DFT results

Crystal  Space group  Case  Method  Remark  Result
Ni2Si  Pnma  (111) surface, outer planes as cut: Si/Si/Ni2/Si at depths of 0.0/0.2/0.4/0.6 Å, axes: 5.0 × 3.7 × 7.0 Å  rev-vdW-DF2  not checked against measurements  E_surf (at mid-range chemical potentials) 2.17 J/m2; E_surf (Si-poor limit) 2.38 J/m2; E_surf (Si-rich limit) 1.96 J/m2
step in which adsorbed CCHCCHO and adsorbed O react to give adsorbed CCHCCO and adsorbed OH on Ru(10-15)  -  -  rev-vdW-DF2  not checked against measurements  energy of reaction with all species adsorbed separately 0.51 eV
4H-SiC  P63mc  Cd on Si's site, on the hexagonal site of Si, net spin 2 μB at charge 0 and 1 μB at charge -1  DD-r2SCAN  such values missed their lab check  luminescence band width at 0 K for capture of an electron by the defect with charge 0 0.37 eV; PL band width W(0 K) for hole capture by the -1 state 0.33 eV
wurtzite GaN with Ca on 33.3% of the cation sites and Nb on 16.7% of the cation sites  -  stress-free, one quasi-random Ga24Ca16Nb8N48 cell, single domain  r2SCAN+rVV10  not checked against measurements; functionals disagree widely  e33 piezoelectric coefficient 1.24 C m⁻²